Simulation summary

With DFT (LDA), we obtain for 3R-TaS<sub>2</sub> (R3m) (R3m starting geometry (form 1)) (remark: doubtful: it includes the strain energy of another functional's geometry) a formation energy of -1.23 eV/atom. Measurements on TaS2 (phase not stated) find a formation enthalpy of -84.6 kcal/mol, or -1.22 eV/atom (298 K).

With LAK, we obtain for a sheet of SnBiSbSe4 (remark: doubtful) an ionization energy of 5.76 eV.